First-principles data

DFT-PBE gives Hf2ZrGeO8 (P-42m, no. 111) a calculated smallest direct gap of 3.925 eV. DFT-PBE predicts that Al4PAs2Sb (Pmm2, no. 25) has a lattice constant a of 4.097 Å, a lattice constant b of 8.214 Å, a lattice constant c of 5.772 Å, a density of 3.509 g/cm³ and a mean distance to the nearest neighbour of 2.463 Å. DFT-PBEsol predicts that Sn5ZnO6 (Cm) has a hole mass (harmonic mean over directions) of 0.946 m_e. rigid-ion Morse (force field) gives BaFe2TiO6 (P4/mmm) (remark: without LO-TO splitting) a top optical phonon of 850 cm⁻¹.